Relaxed structures from a DFT study of As on In's site at the P core of the 90° Shockley partial in InP (F-43m)

They can include metastable forms and reference structures, such as a clean host or a free molecule. Learned potentials proposed many of the starting structures, and made any amorphous part.

The defect in the dipole's cell (AsIn287P288), relaxed in r2SCAN:
576
Lattice="20.4103 -20.5032 0.021 22.9027 20.5032 -0.0398 0 0 16.707" pbc="T T T"
In 23.608 -16.672 0.013
P 16.281 -14.082 0.017
In 18.702 -13.233 0.013
P 11.416 -10.659 0.029
P 18.674 -10.672 0.007
P 21.136 -7.26 0
In 30.643 -6.629 0.009
In 8.948 -6.365 0.02
P 37.683 -3.92 0.006
P 8.849 -3.811 0.018
In 3.954 -2.983 0.011
In 1.109 0.422 0.009
In 8.186 0.398 0.037
P 22.076 2.993 -0.015
P 36.883 2.953 0.003
In 17.379 3.904 -0.009
In 24.493 3.865 -0.015
In 39.295 3.864 -0.017
P 17.438 6.45 -0.001
P 24.6 6.421 -0.008
P 31.882 6.38 0.046
In 19.831 7.284 -0.009
In 27.022 7.264 0.002
In 34.308 7.261 0.006
P 19.836 9.836 -0.003
P 27.051 9.826 -0.004
In 15.037 10.604 0.023
In 22.233 10.694 -0.011
In 29.47 10.688 0.012
P 29.436 13.25 -0.01
P 22.175 13.251 -0.015
In 17.382 14.033 -0.007
In 24.581 14.104 -0.019
P 24.442 16.66 -0.033
In 19.635 17.5 -0.033
As 32.923 -3.019 0.081
P 3.532 -0.445 0.071
In 31.872 3.804 0.116
P 15.006 13.154 0.071
In 14.552 0.59 0.194
P 34.155 -0.61 1.043
In 12.062 0.589 1.462
P 12.756 -3.716 1.929
P 36.178 -0.492 1.871
In 12.672 -6.293 2.033
P 27.267 -3.873 2.045
In 29.678 -3.067 2.043
In 36.468 -3.039 2.046
P 30.141 -0.526 1.979
In 25.403 0.445 1.986
P 11.428 3.032 2.012
In 6.753 3.884 2.033
In 13.79 3.934 2.044
In 9.062 7.262 2.027
P 17.62 -17.5 2.105
In 20.033 -16.647 2.104
P 19.911 -14.092 2.098
P 27.078 -14.072 2.066
In 15.032 -13.255 2.107
In 22.317 -13.243 2.094
P 15.037 -10.677 2.098
P 22.28 -10.685 2.088
P 29.443 -10.699 2.071
In 31.861 -9.939 2.088
In 10.214 -9.756 2.123
In 17.465 -9.817 2.097
In 24.679 -9.828 2.087
P 31.835 -7.404 2.094
P 17.519 -7.251 2.099
P 24.715 -7.27 2.082
P 10.23 -7.171 2.107
In 19.946 -6.399 2.09
In 27.114 -6.432 2.08
In 34.169 -6.449 2.119
P 34.017 -3.859 2.057
P 5.214 -3.817 2.112
P 20.108 -3.838 2.094
In 22.534 -2.965 2.076
In 7.641 -2.917 2.145
In 15.285 -2.926 2.058
P 15.915 -0.44 2.115
P 22.961 -0.425 2.054
In 4.784 0.425 2.136
In 18.287 0.43 2.104
In 40.863 0.456 2.058
P 4.388 2.97 2.075
P 18.51 2.988 2.079
P 25.716 2.993 2.06
In 35.55 3.725 2.099
In 28.172 3.823 2.073
In 20.903 3.857 2.08
P 35.512 6.327 2.08
P 21.005 6.414 2.082
P 28.246 6.391 2.085
P 13.842 6.468 2.077
In 30.677 7.249 2.142
In 16.243 7.265 2.091
In 23.406 7.281 2.083
P 16.24 9.813 2.111
P 23.433 9.84 2.082
P 30.704 9.829 2.102
In 18.631 10.666 2.086
In 25.845 10.697 2.084
P 18.574 13.219 2.089
P 25.805 13.259 2.075
In 20.962 14.089 2.075
In 28.222 14.128 2.082
P 20.818 16.644 2.063
In 23.211 17.509 2.057
P 22.85 20.057 2.057
P 7.237 -0.379 2.255
P 33.034 2.927 2.258
In 32.453 0.431 2.623
P 12.327 -0.42 3.855
In 28.88 0.402 4.001
P 30.644 -4.084 4.143
In 26.126 -2.991 4.136
In 11.646 -2.884 4.09
P 26.483 -0.445 4.113
P 39.625 -0.425 4.102
In 37.195 0.504 4.066
P 14.928 2.971 4.117
P 7.876 3.099 4.144
In 10.268 3.93 4.111
P 10.258 6.473 4.117
P 24.424 16.646 4.149
In 19.586 17.526 4.125
P 21.225 -17.519 4.191
In 23.627 -16.664 4.188
P 16.285 -14.079 4.19
P 23.504 -14.109 4.181
In 25.899 -13.258 4.171
In 18.706 -13.233 4.185
P 11.421 -10.671 4.201
P 18.68 -10.675 4.181
P 25.85 -10.705 4.171
In 28.247 -9.884 4.162
In 13.834 -9.76 4.177
In 21.092 -9.825 4.177
P 21.142 -7.266 4.173
P 28.243 -7.341 4.167
P 13.862 -7.176 4.154
In 30.653 -6.609 4.179
In 16.313 -6.36 4.183
In 23.546 -6.4 4.168
In 9.027 -6.234 4.199
P 37.627 -3.892 4.157
P 16.439 -3.797 4.189
P 23.713 -3.845 4.154
P 9.063 -3.629 4.204
In 3.928 -2.993 4.191
In 18.908 -2.96 4.176
P 3.541 -0.45 4.182
P 19.374 -0.428 4.232
In 1.14 0.433 4.162
In 14.724 0.398 4.192
In 21.806 0.439 4.174
P 29.37 2.932 4.176
P 22.093 2.991 4.162
P 36.865 3.028 4.186
In 17.314 3.835 4.16
In 24.511 3.856 4.152
In 39.304 3.87 4.151
P 17.407 6.396 4.177
P 24.618 6.42 4.164
In 34.312 7.245 4.173
In 12.657 7.275 4.167
In 19.803 7.254 4.169
In 27.038 7.279 4.17
P 12.641 9.815 4.175
P 19.821 9.811 4.172
P 27.078 9.849 4.169
In 15.024 10.673 4.174
In 22.218 10.679 4.17
In 29.499 10.737 4.182
P 14.971 13.232 4.183
P 22.163 13.237 4.164
P 29.504 13.318 4.165
In 17.365 14.06 4.168
In 24.568 14.092 4.161
In 31.852 3.787 4.341
P 31.88 6.366 4.255
In 32.911 -3.076 4.351
In 8.361 0.581 4.384
P 32.273 -0.611 5.108
In 10.848 0.584 5.651
P 30.199 -0.629 5.942
P 27.21 -3.897 6.247
P 20.122 -3.843 6.249
In 29.605 -3.123 6.223
In 22.549 -2.974 6.246
P 36.152 -0.474 6.155
In 40.857 0.442 6.182
In 25.39 0.453 6.233
P 11.435 3.033 6.174
P 25.7 2.999 6.25
In 20.895 3.844 6.246
In 28.142 3.842 6.239
In 13.826 3.852 6.221
P 13.838 6.409 6.236
In 9.066 7.269 6.217
P 18.565 13.213 6.249
P 25.794 13.241 6.249
In 20.951 14.098 6.244
In 28.209 14.105 6.247
P 20.796 16.656 6.219
In 23.196 17.519 6.229
P 22.872 20.073 6.215
P 17.605 -17.51 6.28
In 20.022 -16.656 6.279
P 19.904 -14.098 6.276
P 27.081 -14.071 6.273
In 15.074 -13.211 6.28
In 22.313 -13.249 6.271
P 22.277 -10.69 6.267
P 29.446 -10.686 6.254
P 15.053 -10.645 6.263
In 31.848 -9.881 6.281
In 10.216 -9.762 6.288
In 17.48 -9.807 6.268
In 24.676 -9.831 6.257
P 24.708 -7.276 6.258
P 31.843 -7.34 6.288
P 10.23 -7.176 6.283
P 17.533 -7.248 6.257
In 27.109 -6.451 6.258
In 34.223 -6.493 6.329
In 19.956 -6.398 6.26
In 12.671 -6.296 6.267
P 5.19 -3.846 6.271
P 12.745 -3.713 6.271
In 36.5 -3.024 6.265
In 7.606 -2.923 6.269
In 15.254 -2.911 6.3
P 6.992 -0.435 6.319
P 22.978 -0.437 6.255
In 4.624 0.421 6.305
In 18.131 0.436 6.306
P 4.38 2.979 6.263
P 18.489 2.983 6.252
In 6.756 3.881 6.259
In 35.642 3.869 6.308
P 21 6.406 6.255
P 28.239 6.405 6.264
P 35.555 6.426 6.271
In 16.221 7.274 6.253
In 23.404 7.267 6.251
In 30.665 7.272 6.318
P 16.218 9.833 6.263
P 23.428 9.828 6.256
P 30.699 9.845 6.278
In 18.62 10.66 6.255
In 25.842 10.681 6.256
P 34.168 -3.944 6.384
P 15.671 -0.375 6.415
P 33.226 2.948 6.439
In 33.863 0.473 6.818
P 10.577 -0.438 8.028
In 29.153 0.43 8.197
In 37.366 0.413 8.201
In 25.894 -13.207 8.346
P 25.87 -10.657 8.347
In 28.273 -9.827 8.34
P 28.301 -7.272 8.346
P 13.895 -7.224 8.331
In 23.548 -6.398 8.348
P 30.79 -3.871 8.35
P 16.495 -3.838 8.344
P 23.709 -3.837 8.342
In 18.943 -2.981 8.346
In 26.117 -2.963 8.331
In 11.27 -2.905 8.261
P 19.38 -0.448 8.34
P 26.665 -0.436 8.258
P 39.751 -0.448 8.298
In 21.786 0.441 8.323
P 7.934 2.978 8.324
P 22.08 2.991 8.338
P 29.402 2.971 8.314
P 15.009 3.102 8.33
In 10.295 3.887 8.273
In 17.377 3.915 8.339
In 24.498 3.86 8.337
In 39.294 3.859 8.341
P 10.254 6.435 8.297
P 24.602 6.417 8.345
P 17.435 6.463 8.341
In 12.655 7.243 8.319
In 19.828 7.292 8.342
P 12.645 9.787 8.329
P 19.828 9.845 8.348
P 27.052 9.82 8.35
In 22.227 10.698 8.341
P 29.435 13.248 8.344
P 22.163 13.257 8.337
In 17.375 14.037 8.341
In 24.573 14.105 8.335
P 24.427 16.66 8.323
In 19.618 17.498 8.328
P 21.218 -17.522 8.369
In 23.615 -16.66 8.368
P 16.28 -14.085 8.371
P 23.51 -14.1 8.36
In 18.701 -13.234 8.366
P 11.415 -10.658 8.385
P 18.674 -10.672 8.361
In 13.842 -9.793 8.358
In 21.089 -9.821 8.355
P 21.138 -7.26 8.353
In 8.948 -6.365 8.374
In 16.336 -6.391 8.35
In 30.698 -6.438 8.364
P 37.666 -3.918 8.352
P 8.849 -3.812 8.371
In 3.944 -2.983 8.366
P 3.537 -0.443 8.431
In 1.118 0.427 8.376
In 8.188 0.402 8.39
P 36.88 2.946 8.37
P 31.885 6.36 8.402
In 27.025 7.257 8.355
In 34.305 7.263 8.362
In 15.029 10.647 8.366
In 29.469 10.687 8.368
P 14.983 13.202 8.411
In 14.554 0.59 8.547
In 31.876 3.778 8.477
In 33.188 -3.069 8.601
P 33.939 -0.607 9.258
In 12.063 0.59 9.813
P 36.003 -0.624 10.119
P 12.757 -3.716 10.282
In 25.407 0.441 10.343
P 27.081 -14.067 10.419
In 22.317 -13.243 10.446
P 22.282 -10.685 10.441
P 29.444 -10.69 10.423
In 31.853 -9.912 10.43
In 24.681 -9.825 10.438
P 31.838 -7.373 10.431
P 24.718 -7.269 10.434
In 19.943 -6.401 10.442
In 27.117 -6.427 10.428
In 12.672 -6.294 10.386
P 27.238 -3.869 10.421
P 20.11 -3.84 10.447
In 22.538 -2.967 10.429
In 29.634 -3.043 10.437
In 15.287 -2.926 10.41
P 30.075 -0.506 10.371
P 22.964 -0.427 10.408
In 40.843 0.447 10.413
P 4.392 2.973 10.429
P 11.429 3.032 10.362
P 18.51 2.991 10.426
P 25.718 2.988 10.415
In 28.175 3.813 10.434
In 6.756 3.889 10.386
In 13.791 3.934 10.393
In 20.903 3.858 10.43
P 35.506 6.323 10.435
P 21.003 6.416 10.431
P 28.247 6.383 10.44
P 13.844 6.467 10.422
In 9.063 7.27 10.378
In 16.242 7.274 10.435
In 23.405 7.28 10.434
P 23.43 9.84 10.431
In 18.624 10.673 10.441
In 25.843 10.695 10.435
P 18.561 13.228 10.447
P 25.803 13.257 10.425
In 20.952 14.091 10.431
In 28.22 14.127 10.434
P 20.797 16.646 10.431
In 23.195 17.508 10.415
P 22.836 20.057 10.412
P 17.622 -17.507 10.459
In 20.033 -16.648 10.458
P 19.91 -14.094 10.451
In 15.028 -13.262 10.46
P 15.034 -10.682 10.452
In 10.212 -9.756 10.477
In 17.462 -9.821 10.45
P 17.517 -7.254 10.453
P 10.229 -7.172 10.461
P 5.213 -3.818 10.462
In 36.499 -3.138 10.468
In 7.641 -2.918 10.496
P 15.918 -0.441 10.467
In 4.791 0.427 10.491
In 18.289 0.432 10.453
In 35.545 3.725 10.455
In 30.678 7.239 10.493
P 16.233 9.824 10.451
P 30.704 9.822 10.455
In 34.209 -6.529 10.558
P 7.241 -0.38 10.608
P 33.038 2.88 10.619
P 34.144 -3.989 10.76
In 32.375 0.406 11.04
P 12.327 -0.42 12.206
In 11.646 -2.884 12.441
P 39.552 -0.436 12.428
In 28.855 0.404 12.413
In 37.07 0.425 12.381
P 21.227 -17.521 12.542
In 23.627 -16.665 12.541
P 16.272 -14.103 12.542
P 23.502 -14.111 12.534
In 25.898 -13.261 12.524
In 18.693 -13.247 12.537
P 18.672 -10.687 12.533
P 25.847 -10.707 12.524
In 28.244 -9.887 12.515
In 13.832 -9.763 12.531
In 21.085 -9.832 12.528
P 21.136 -7.272 12.525
P 28.241 -7.344 12.517
P 13.861 -7.179 12.508
In 30.651 -6.61 12.522
In 16.312 -6.361 12.537
In 23.539 -6.405 12.518
P 30.65 -4.085 12.508
P 16.438 -3.798 12.542
P 23.7 -3.849 12.517
In 3.93 -2.994 12.54
In 18.906 -2.96 12.527
In 26.108 -2.993 12.513
P 3.541 -0.451 12.53
P 26.463 -0.447 12.486
In 1.141 0.432 12.509
In 14.724 0.398 12.543
In 21.804 0.439 12.526
P 29.367 2.93 12.547
P 14.928 2.97 12.468
P 22.092 2.991 12.513
P 36.844 2.97 12.526
P 7.876 3.094 12.495
In 17.314 3.834 12.508
In 39.284 3.84 12.498
In 10.267 3.924 12.461
In 24.51 3.856 12.506
P 17.406 6.395 12.521
P 24.616 6.419 12.515
P 10.256 6.466 12.466
In 34.308 7.242 12.529
In 12.655 7.264 12.51
In 19.801 7.254 12.52
In 27.037 7.277 12.522
P 12.642 9.802 12.506
P 19.819 9.811 12.523
P 27.077 9.848 12.519
In 22.217 10.677 12.521
In 29.498 10.736 12.532
P 22.163 13.235 12.514
P 29.504 13.316 12.515
In 17.372 14.056 12.547
In 24.568 14.09 12.512
P 24.427 16.644 12.497
In 19.581 17.523 12.513
P 11.419 -10.674 12.555
In 9.027 -6.234 12.552
P 37.625 -3.892 12.61
P 9.063 -3.63 12.555
P 19.373 -0.428 12.583
P 31.879 6.351 12.605
In 15.04 10.617 12.553
P 15.003 13.164 12.606
In 8.363 0.577 12.738
In 31.857 3.77 12.704
In 32.917 -3.105 12.865
P 32.297 -0.62 13.545
In 10.849 0.581 14.005
P 30.202 -0.668 14.327
P 36.113 -0.486 14.54
In 40.836 0.437 14.501
P 11.434 3.03 14.527
P 22.859 20.07 14.549
P 17.6 -17.516 14.626
In 20.018 -16.662 14.627
P 19.898 -14.104 14.628
P 27.073 -14.084 14.625
In 22.306 -13.255 14.623
In 15.069 -13.219 14.631
P 15.051 -10.652 14.615
P 22.268 -10.696 14.619
P 29.435 -10.712 14.605
In 31.845 -9.939 14.618
In 10.216 -9.761 14.641
In 17.477 -9.811 14.62
In 24.667 -9.84 14.607
P 31.821 -7.406 14.622
P 17.53 -7.252 14.61
P 24.694 -7.284 14.609
P 10.229 -7.175 14.636
In 27.094 -6.467 14.602
In 19.953 -6.4 14.613
In 12.671 -6.296 14.62
P 27.205 -3.912 14.617
P 5.194 -3.847 14.621
P 20.113 -3.844 14.605
P 12.744 -3.713 14.624
In 29.607 -3.17 14.598
In 22.537 -2.974 14.605
In 7.608 -2.925 14.621
P 22.967 -0.436 14.613
In 25.375 0.458 14.601
P 4.377 2.973 14.616
P 18.486 2.983 14.603
P 25.696 3.003 14.606
In 13.825 3.847 14.572
In 20.893 3.843 14.598
In 28.137 3.849 14.604
In 35.625 3.849 14.65
In 6.753 3.87 14.611
P 13.836 6.404 14.585
P 20.998 6.404 14.606
P 28.236 6.411 14.619
P 35.553 6.41 14.619
In 9.059 7.246 14.567
In 16.228 7.243 14.613
In 23.403 7.267 14.603
P 16.235 9.794 14.635
P 23.429 9.827 14.606
P 30.698 9.846 14.628
In 18.628 10.651 14.614
In 25.842 10.681 14.607
P 18.581 13.204 14.616
P 25.796 13.241 14.599
In 20.964 14.092 14.601
In 28.211 14.105 14.598
P 20.821 16.65 14.579
In 23.212 17.519 14.582
In 34.2 -6.589 14.727
In 36.423 -3.022 14.705
In 15.253 -2.91 14.652
P 6.992 -0.437 14.671
In 4.623 0.417 14.655
In 18.129 0.436 14.657
In 30.664 7.274 14.665
P 15.668 -0.375 14.768
P 33.213 2.932 14.803
P 34.077 -4.03 14.953
In 33.856 0.467 15.343
P 10.576 -0.438 16.383
In 37.416 0.431 16.539
In 11.27 -2.905 16.615
P 26.664 -0.435 16.614
P 39.787 -0.448 16.639
In 29.159 0.425 16.551
In 10.293 3.88 16.628
P 21.21 -17.528 16.719
P 23.496 -14.114 16.712
In 25.88 -13.232 16.699
P 25.841 -10.687 16.699
In 28.244 -9.885 16.692
In 13.843 -9.793 16.711
In 21.088 -9.821 16.709
P 28.233 -7.339 16.696
P 13.895 -7.224 16.684
In 16.336 -6.391 16.704
In 23.545 -6.399 16.702
P 30.791 -4.091 16.689
P 16.491 -3.838 16.698
P 23.704 -3.838 16.697
In 18.937 -2.981 16.701
In 26.109 -2.96 16.689
P 19.373 -0.447 16.695
In 21.778 0.444 16.679
P 7.932 2.973 16.678
P 29.402 2.971 16.669
P 15.006 3.103 16.686
P 10.252 6.427 16.651
In 12.655 7.228 16.673
P 12.643 9.77 16.683
